DFT results

With r²SCAN, we obtain for an O atom (bonded to 1 Ga and 3 Zn; 2.99 Å from the defect) at interstitial H (charge +1; as a hydroxyl; nearest metals Ga at 2.4 Å, Zn at 2.5 Å, Zn at 2.6 Å, Zn at 2.8 Å and Ga at 2.9 Å) in amorphous gallium zinc oxide with an atomic Ga:Zn ratio of 1:2 (remark: such values missed their lab check; a learned potential made the glass; includes a lasting rearrangement of the glass) a ¹⁷O quadrupolar coupling constant C_Q of -2.19 MHz and an asymmetry η_Q of the quadrupole coupling tensor of 0.79.

With LAK on r²SCAN geometries, we obtain for an O atom (bonded to 2 Ga and 1 Zn; 2.93 Å from the defect) at an O vacancy holding one H (charge +1; as H on metal; the missing O was bonded to 1 Ga and 3 Zn; nearest metals Zn at 1.7 Å, Zn at 2.0 Å, Ga at 2.1 Å, Zn at 2.9 Å and Ga at 3.4 Å) in amorphous gallium zinc oxide with an atomic Ga:Zn ratio of 1:1 (remark: such values missed their lab check; a learned potential made the glass) a ¹⁷O quadrupolar coupling constant C_Q of 5.47 MHz.